Calculated properties

At the r2SCAN with HSE06 band edges level, Nb incorporated on the Mo sublattice (Nb$_{Mo}$) in AgMoO$_6$P (space group P2$_1$/c, monoclinic) (site 4e at 0.38 0.6 0.13) (remark: further charges may be stable) shows an unpaired electron number in the q = 0 state of 1 and an unpaired electron number in the q = -1 state of 0.00. As measured, BeS (F-43m) has a cohesive energy of 824 kJ/mol (heats of formation) and a density of 2.36 g/cm³ (ZnS type). At the r2SCAN meta-GGA level, zinc-blende BeS shows a distance to the convex hull of 0.0 meV atom⁻¹, a cohesive energy E$_c$ of 4.60 eV per atom and a density of 2.36 g/cm3.